DFT results

Formula & Space group & System & Theory & Result \\
\hline
rhombohedral Mo₆Al₇ & R3̄m, rhombohedral & - & r2SCAN+D3(BJ) & density of states within about 0.4 eV of the Fermi level 0.524 states/eV per atom \\
GaBN2 & P-6m2 & - & DFT (r2SCAN) & density of states within about 0.4 eV of the Fermi level 0.055 states/eV per atom \\
orthorhombic Al₃Ga₄N₄As₃ & Imm2, orthorhombic & at the lattice parameters of Al₃Ga₄N₄P₃ & OFR2 & density of states within about 0.4 eV of the Fermi level 0.096 states/eV per atom \\
tetragonal TaNb & P4/nmm, tetragonal & - & MS1 & density of states within about 0.4 eV of the Fermi level 1.337 states/eV per atom; energy relative to the Fd-3m order -4.115 meV/atom \\